Computed values

Task: estimate the HISS result for a regular Si-O bond near the interface of amorphous SiO2 on β-Ga2O3(-201) (1.7 Å into the amorphous SiO2 from interface 1, total charge 0, reaction: Si-O + HF → Si-F + H-O) (remark: one path at one site in one model; the bonds that change differ from those named; an end point may not be fully relaxed; the top is that of the reactants' approach, before the bond breaks; not checked against measurements).
Answer: reverse activation energy 2.00 eV

Q: What does rev-vdW-DF2//r2SCAN+rVV10 give for the etch step *OH + *OH → *O + H2O(g) (H2O forming from OH and a neighbouring OH; once the site has reacted with 2 HF) on clean (010) face of beta-Ga2O3 (simulation box with 1.37 nm² in-plane area) (remark: not checked against measurements; a higher saddle may lie on the way; the initial surface may have a lower form; the product is barely a minimum; the saddle covers only a later part of the step; the saddle covers only part of the step; the surface is metastable, as it has a lower form)?
A: The reverse barrier from the adsorbed products is 0.02 eV.

Q: What does ωB97M-V//r2SCAN+rVV10 give for the etch step *SH + *SH → *S + H2S(g) (H2S forming from SH and a neighbouring SH; once the site has reacted with 2 HF) on bare zinc-blende ZnS(110) (1.22 nm² cell) (remark: not checked against measurements; a higher saddle may lie on the way; a lower path may exist; the initial surface may have a lower form; the saddle covers only a later part of the step; the saddle covers only part of the step; the saddle may be that of another motion)?
A: The reverse barrier from the adsorbed products is 2.02 eV.

Q: What does HISS give for oxygen vacancy near the a-HfO2/a-SiO2 interface (model 2) (1.2 Å into the amorphous SiO2 from interface 1, total charge 0, reaction: Si-Si + HF → Si-F + H-Si) (remark: one path at one site in one model; an end point may not be fully relaxed; may include a change elsewhere in the stack; the products have a lower arrangement; not checked against measurements)?
A: The reverse activation energy is 2.19 eV.

Q: What does r2SCAN+rVV10 give for the reaction H* + H* → H2(g) (recombinative desorption; both atoms leave one Si atom) with both atoms from the first of two neighbouring top atoms that aren't dimerised (SiH-H and SiH-H) on strained Si(001)-2x1:H (−1.5% in-plane, negative for compression) (slab model with a 2.29 nm² lateral cell) (remark: this method missed its lab check on barriers; a higher saddle may lie on the way)?
A: The reverse barrier from the adsorbed products is 0.02 eV.

Task: estimate the LC-ωPBE result for a germanium dangling bond with two Si back-bonds and one Ge back-bond near the SiO2/Si0.25Ge0.75(001) interface, Si0.25Ge0.75 relaxed (1.4 Å into the Si0.25Ge0.75 from interface 1, total charge 0, reaction: Ge• + NH3 → Ge-NH2 + H) (remark: one path at one site in one model; the bonds that change differ from those named; the released atom ends up bonded, not free; an end point may not be fully relaxed; the products have a lower arrangement; not checked against measurements).
Answer: reverse activation energy 1.19 eV

Q: What does RPBE//r2SCAN+rVV10 give for the etch step (*Ge)GeF3 + H(g) → *Ge• + GeHF3(g) (H• breaking the last Ge-Ge back bond; once the site has reacted with 2 F2) on Ge(110), with one F on each top Ge atom (1.36 nm² cell) (remark: r2SCAN+rVV10 missed its lab check on barriers; a barrierless path may exist; other bonds change too; semilocal DFT tends to lower or remove radicals' barriers)?
A: The reverse barrier from the adsorbed products is 3.44 eV and the highest overall barrier between any state and a later state, with the desorption step counted is 0.52 eV.

Task: estimate the HISS result for an N vacancy near the interface of Si3N4 on the polar faces of Al0.25Ga0.75N (5.9 Å into the Al0.25Ga0.75N from interface 2, the N face, (000-1), of Al0.25Ga0.75N against Si3N4, total charge +1, reaction: the N vacancy + H2 → 2 H on its cations) (remark: one path at one site in one model; not checked against measurements).
Answer: reverse activation energy 2.41 eV

Q: What does ωB97M-V//r2SCAN+rVV10 give for the ligand transfer F* + SiHCl3 → Cl* + SiHFCl2, which hands Cl to a top Zn atom (originally bonded to 4 F and 1 O) on fluorinated wurtzite ZnO(10-10) with 11.9 F/nm² (periodic surface cell, 1.34 nm² in area) (remark: r2SCAN+rVV10 missed its lab check on barriers; a higher saddle may lie on the way; the by-product is still bonded; the saddle covers only a later part of the step; the saddle covers only part of the step; the surface is metastable, as it has a lower form)?
A: The reverse barrier from the adsorbed products is 0.20 eV.

Task: estimate the rev-vdW-DF2//r2SCAN+rVV10 result for the reaction GaCl(g) + NH2* → NH(GaHCl)* (insertion in a surface bond) at a surface Al atom on otherwise H-covered AlN(0001) (H on three top atoms in four, a neighbouring Al bears H, 1.00 nm² cell) (remark: not checked against measurements; a lower path may exist; other bonds change too; the surface rearranged as it relaxed).
Answer: reverse activation energy 1.76 eV

Task: estimate the DFT-HSE06 result for a Si dangling bond (backed by one Ge, one O and one Si) near the interface of HfO2/SiO2 on Si0.5Ge0.5(001) strained to Si (0.4 Å into the Si0.5Ge0.5 from interface 4, the lower (001) face of Si0.5Ge0.5 against SiO2, total charge +1, reaction: Si-H → bare Si + H in a nearby bond) (remark: one path at one site in one model; this method missed its lab check).
Answer: reverse activation energy 0.88 eV

Q: What does RPBE//r2SCAN+rVV10 give for the etch step *Al + *OH + HF(g) + HF(g) → *Al-F + HF(g) + H2O(g) (HF turning OH into H2O, with a second HF as the proton's relay) on hydroxylated α-Al2O3(1-102) (4.1 nm⁻² terminal OH, 4.1 nm⁻² bridging OH) (simulation box with 1.22 nm² in-plane area) (remark: not checked against measurements; a higher saddle may lie on the way; a lower path may exist; the saddle covers only a later part of the step; the saddle covers only part of the step)?
A: The reverse barrier from the adsorbed products is 0.90 eV.

Task: estimate the HSE06-D3(BJ)//r2SCAN+rVV10 result for the etch step (*N)(*O)2Si(NH2) + HF(g) + NH3(g) → (*N)(*O)2SiF + NH3(g) + NH3(g) (HF replacing NH2, with NH3 as the proton's relay) on amorphous Si2N2O with 1.7 NH2, 3.4 OH and 3.4 NH per nm² (at the Si that starts bonded to O at 1.63, O at 1.64, N at 1.71 and N at 1.72 Å, whose 1.71 Å bond breaks, 1.18 nm² cell) (remark: r2SCAN+rVV10 missed its lab check on barriers; a higher saddle may lie on the way; its edge-sharing tetrahedra may be unusually reactive; one patch of a glass that a learned potential made; one site of one small amorphous model; the saddle covers only a later part of the step; the saddle covers only part of the step; the saddle may be that of another motion; the surface is metastable, as it has a lower form).
Answer: reverse barrier from the adsorbed products 1.01 eV

Q: What does r2SCAN+rVV10 give for a germanium dangling bond back-bonded to three oxygen atoms near the interface of GeO2 with Ge(110) (2.0 Å into the amorphous GeO2 from interface 2, total charge 0, reaction: Ge• + H2 → Ge-H + H) (remark: one path at one site in one model; an end point may not be fully relaxed; the end is hardly a minimum; not checked against measurements)?
A: The reverse activation energy is 0.03 eV and the total-energy change from initial to final state is 1.19 eV.

Q: What does HSE06-D3(BJ)//r2SCAN+rVV10 with a ωB97M-V cluster correction give for the etch step (*N)2SiF2 + HCl(g) + NH3(g) → (*N)SiClF2 + *NH + NH3(g) (HCl breaking the Si-N back bond, with NH3 as the proton's relay; once the site has reacted with 1 HF; the site also has a dative bond to *NH2) on β-Si3N4(0001) with 6.0 × 10¹⁴ NH2/cm² and 6.0 × 10¹⁴ NH/cm² (simulation box with 1.50 nm² in-plane area) (remark: r2SCAN+rVV10 missed its lab check on barriers; a higher saddle may lie on the way; other bonds change too; the saddle covers only a later part of the step; the saddle covers only part of the step)?
A: The reverse activation energy from an intermediate is 1.97 eV.

Task: estimate the ωB97M-V//r2SCAN+rVV10 with a CCSD(T) cluster correction result for the reaction O-H* + SiMe3(NEt2) → O-SiMe3* + HNEt2 (first ligand exchange) on amorphous SiO2 with 4.1 OH per nm² (1.45 nm² cell) (remark: r2SCAN+rVV10 missed its lab check on barriers; a higher saddle may lie on the way; one patch of a glass that a learned potential made; the reference surface relaxed to a lower form; the saddle covers only a later part of the step; the saddle covers only part of the step).
Answer: reverse barrier from the adsorbed products 0.94 eV

Task: estimate the RPBE result for a Si dangling bond (backed by three Si, a centre of the Pb family) near the interface of Si(001) surface covered with SiO2 (0.9 Å into the Si from interface 1, total charge 0, reaction: Si-F + H2O → Si-OH + HF) (remark: one path at one site in one model; the products have a lower arrangement; not checked against measurements).
Answer: reverse activation energy 0.77 eV

Q: What does RPBE//r2SCAN+rVV10 give for the etch step COF2(g) → COF (on 1 Mg and 1 O) + F (on 2 Mg), with the surface's Mg-O parted (COF2 breaking its C-F bond) on uncovered MgO (100) crystal face (simulation box with 1.41 nm² in-plane area) (remark: not checked against measurements; a lower path may exist; the path starts from an adduct; the product is barely a minimum; the saddle covers only a later part of the step; the saddle covers only part of the step; the saddle may be that of another motion)?
A: The reverse activation energy is 0.02 eV.

Q: What does HISS give for a near-interface C dangling bond with three Si back-bonds at SiO2 on both polar faces of 4H-SiC, in model 3 (0.8 Å into the 4H-SiC from interface 2, the C face, (000-1), of 4H-SiC against SiO2, total charge 0, reaction: C-H → bare C + H on a nearby anion) (remark: one path at one site in one model; the end is hardly a minimum; the same calculation in HSE06 missed its lab check)?
A: The reverse activation energy is 0.01 eV and the total-energy change from initial to final state is 3.11 eV.

Q: What does RPBE give for a normal Ga–O bond near the Al2SiO5/GaN interface on the (0001) face (0.1 Å into the amorphous Al2SiO5 from interface 1, the Ga face, (0001), of GaN against Al2SiO5, total charge 0, reaction: Ga-O + H2 → Ga-H + H-O) (remark: one path at one site in one model; the products have a lower arrangement; not checked against measurements)?
A: The reverse activation energy is 0.16 eV and the total-energy change from initial to final state is 1.10 eV.

Q: What does HSE06-D3(BJ)//r2SCAN+rVV10 give for the reaction BH3(g) → BH2* + H* (dissociative adsorption) at the two atoms of one dimer (bare Si and bare Si) on clean Si(001)-(2×1) with one subsurface P atom just below the reaction site (slab model with a 2.36 nm² lateral cell) (remark: r2SCAN+rVV10 missed its lab check on barriers; a higher saddle may lie on the way; its electronic state is in doubt; the saddle covers only a later part of the step; the saddle covers only part of the step)?
A: The reverse activation energy is 0.05 eV.

Task: estimate the HISS result for a Ga DB (As_2O back-bonded) near Al2O3/In0.5Ga0.5As(001) with cation termination (0.5 Å into the In0.5Ga0.5As from interface 1, the upper cation-terminated (001) face of In0.5Ga0.5As against Al2O3, total charge 0, reaction: Ga-H + H2O → Ga-OH + H2) (remark: one path at one site in one model; the products have a lower arrangement; not checked against measurements).
Answer: reverse activation energy 1.13 eV and total-energy change from initial to final state 0.09 eV

Task: estimate the rev-vdW-DF2//r2SCAN+rVV10 result for the reaction NH3(g) + CH3* → NH2* + CH4(g) (exchange with a surface group; the molecule's H atom bonds to the surface group's C atom, and the rest of the molecule stays on the surface) at a surface Ga atom on otherwise clean In0.25Ga0.75N(10-10) (a neighbouring N bears H, 1.39 nm² cell) (remark: not checked against measurements; a higher saddle may lie on the way; one random arrangement of the alloy; the barrier may be largely the molecule's release from another site; the saddle covers only a later part of the step; the saddle covers only part of the step).
Answer: reverse barrier from the adsorbed products 0.61 eV

Q: What does r2SCAN+rVV10 give for a regular aluminum–oxygen bond near the interface of Al2O3 on silicon(001) (1.8 Å into the amorphous Al2O3 from interface 1, the upper (001) face of Si against Al2O3, total charge 0, reaction: Al-O + H2O → Al-OH + H-O) (remark: one path at one site in one model; an end point may not be fully relaxed; more than one step, with one saddle converged; not checked against measurements)?
A: The reverse activation energy is 0.91 eV.

Task: estimate the r2SCAN+rVV10 result for the etch step *In + *OH + HBr(g) → *In-Br + H2O(g) (HBr turning OH into H2O, with its Br going to In; once the site has reacted with 1 HBr) on bare amorphous InGaZnO4 (1.16 nm² cell) (remark: not checked against measurements; one patch of a glass that a learned potential made; other bonds change too; the path doesn't form the gaseous product; the reference surface relaxed to a lower form).
Answer: reverse barrier from the adsorbed products 1.30 eV

Task: estimate the DFT-r2SCAN result for a Si dangling bond (backed by two Si and one Ge, a centre of the Pb family) near the interface of SiO2 on strained Si0.5Ge0.5(001), lattice-matched in-plane to Si (0.9 Å into the Si0.5Ge0.5 from interface 1, total charge -1, reaction: Si-H + H in a bond of the channel → bare Si + H2) (remark: one path at one site in one model; the bonds that change differ from those named; the products have a lower arrangement; the same calculation in HSE06 missed its lab check).
Answer: reverse activation energy 0.70 eV and total-energy change from initial to final state 0.11 eV